compound; method; remark; result
amorphous indium-silicon-tellurium-selenium (14 at.% In, 18 at.% Si, 49 at.% Te and 19 at.% Se); r2SCAN+rVV10; a learned potential made the glass; "density 4.810 g/cm³; Young's modulus 19.7 GPa; mean coordination 2.84; mean bond length 2.623 Å; formation energy -0.198 eV/atom"
amorphous Ti/La-doped HfO2 (12 cation % Ti and 5 cation % La); r2SCAN with HSE06's shift; a learned potential made the glass; "calculated Tauc gap 4.45 eV; refractive index at 633 nm 2.110"
amorphous germanium-tellurium-selenium (21 at.% Ge, 51 at.% Te and 28 at.% Se); r2SCAN with HSE06's shift; a learned potential made the glass; refractive index at 1550 nm 3.512
amorphous Sb14Ge12Ga8Te66; r2SCAN+rVV10; a learned potential made the glass; "density 5.614 g/cm³; Young's modulus 24.0 GPa; mean coordination 2.80; mean bond length 2.771 Å; formation energy -0.0337 eV/atom"
a-Si26.2B11.2O48.7N13.7; r2SCAN with HSE06's shift; a learned potential made the glass; "calculated Tauc gap 5.56 eV; refractive index at 633 nm 1.573"
a-C:H (48 at.% H, density 1.373 g/cm³); r2SCAN+rVV10; a learned potential made the glass; "Young's modulus 37.9 GPa; mean coordination 3.30; mean bond length 1.442 Å; formation energy 0.0654 eV/atom; pressure 1.2 GPa"
a-Si0.333C0.5N0.167:H (40 at.% H, density 2.137 g/cm³); r2SCAN meta-GGA; a learned potential made the glass; static dielectric constant 6.49
a-(Ti0.5Zr0.3Hf0.2)O2; r2SCAN meta-GGA; a learned potential made the glass; static dielectric constant 25.3
amorphous cobalt-iron-phosphorus (48 at.% Co, 40 at.% Fe and 12 at.% P); r2SCAN meta-GGA; a learned potential made the glass; "density 7.903 g/cm³; mean coordination 12.4; mean bond length 2.536 Å; formation energy -0.0533 eV/atom"
a-Al-Si-B-O (cation ratio Al:Si:B = 55:40:5); r2SCAN with HSE06's shift; a learned potential made the glass; "calculated Tauc gap 6.22 eV; refractive index at 633 nm 1.577"
a-La35.4Al3.7Si2.5O47.9N10.5; r2SCAN+rVV10; a learned potential made the glass; "density 6.001 g/cm³; Young's modulus 80.7 GPa; mean coordination of the cations 5.91; mean bond length 2.401 Å; formation energy -3.19 eV/atom"
a-Hf-Y-Ta-O (cation ratio Hf:Y:Ta = 56:34:10); r2SCAN with HSE06's shift; a learned potential made the glass; "calculated Tauc gap 5.12 eV; refractive index at 633 nm 2.072"
amorphous Si/Ta-doped HfO2 (11 cation % Si and 5 cation % Ta); r2SCAN meta-GGA; a learned potential made the glass; static dielectric constant 17.2
a-Si-Ta-La-O (cation ratio Si:Ta:La = 59:30:11); r2SCAN meta-GGA; a learned potential made the glass; formation energy -3.006 eV/atom
a-(Zr0.77Ge0.05Te0.18)O2; r2SCAN meta-GGA; a learned potential made the glass; static dielectric constant 20.9
amorphous Fe65Nb20B15; r2SCAN meta-GGA; a learned potential made the glass; "density 7.729 g/cm³; mean coordination 12.1; mean bond length 2.580 Å; formation energy 0.0646 eV/atom"
a-Si:H (22 at.% H, density 2.140 g/cm³); r2SCAN with HSE06's shift; "a learned potential made the glass; this method failed a lab check: refractive index"; refractive index at 633 nm 3.765
amorphous Ge27Te40S33; r2SCAN meta-GGA; a learned potential made the glass; static dielectric constant 14.4
amorphous Ti40Ge37La23 oxide; r2SCAN+rVV10; a learned potential made the glass; "density 4.785 g/cm³; Young's modulus 88.8 GPa; mean coordination of the cations 5.60; mean bond length 2.082 Å; formation energy -2.85 eV/atom"
amorphous Fe70B24Zr6; r2SCAN meta-GGA; a learned potential made the glass; "density 7.204 g/cm³; mean coordination 12.1; mean bond length 2.488 Å; formation energy -0.0261 eV/atom"
amorphous germanium-tellurium-selenium (34 at.% Ge, 21 at.% Te and 45 at.% Se); r2SCAN meta-GGA; a learned potential made the glass; static dielectric constant 12.6
amorphous gallium-germanium-arsenic-selenium (12 at.% Ga, 11.5 at.% Ge, 24 at.% As and 52.5 at.% Se); r2SCAN+D3; a learned potential made the glass; formation energy -0.211 eV/atom
amorphous indium-germanium-antimony-selenium (20 at.% In, 13 at.% Ge, 8 at.% Sb and 59 at.% Se); r2SCAN with HSE06's shift; "a learned potential made the glass; this method failed a lab check: Tauc gap, between like materials"; calculated Tauc gap 1.37 eV
a-Si-Y-Ti-O (cation ratio Si:Y:Ti = 53:25:22); r2SCAN meta-GGA; a learned potential made the glass; static dielectric constant 9.77
amorphous germanium-tellurium-selenium (30 at.% Ge, 15 at.% Te and 55 at.% Se); r2SCAN with HSE06's shift; a learned potential made the glass; refractive index at 1550 nm 2.763
amorphous Si28Ge5Te45S22; r2SCAN+rVV10; a learned potential made the glass; "density 3.786 g/cm³; Young's modulus 16.1 GPa; mean coordination 2.67; mean bond length 2.426 Å; formation energy -0.176 eV/atom"
amorphous Zr60Ti40 oxide; r2SCAN with HSE06's shift; a learned potential made the glass; "calculated Tauc gap 4.22 eV; refractive index at 633 nm 2.274"
a-Si32.2Mg11.9O15.1N40.8; r2SCAN+rVV10; a learned potential made the glass; "density 2.949 g/cm³; Young's modulus 187 GPa; mean coordination of the cations 4.18; mean bond length 1.835 Å; formation energy -1.59 eV/atom"
amorphous Ta/Si-doped HfO2 (19 cation % Ta and 5 cation % Si); r2SCAN with HSE06's shift; a learned potential made the glass; "calculated Tauc gap 5.17 eV; refractive index at 633 nm 2.067"
amorphous Si77Ba16La7 oxide; r2SCAN+rVV10; a learned potential made the glass; "density 3.207 g/cm³; Young's modulus 59.1 GPa; mean coordination of the cations 4.68; mean bond length 2.004 Å; formation energy -3.10 eV/atom"
amorphous cobalt-tantalum-hafnium (71 at.% Co, 20 at.% Ta and 9 at.% Hf); r2SCAN meta-GGA; a learned potential made the glass; "density 11.96 g/cm³; mean coordination 12.5; mean bond length 2.651 Å; formation energy -0.00267 eV/atom"
a-Zr-Ta-Al-Si-O (cation ratio Zr:Ta:Al:Si = 48:29:18:5); r2SCAN+rVV10; a learned potential made the glass; "density 5.798 g/cm³; Young's modulus 114 GPa; mean coordination of the cations 5.79; mean bond length 2.029 Å; formation energy -3.33 eV/atom"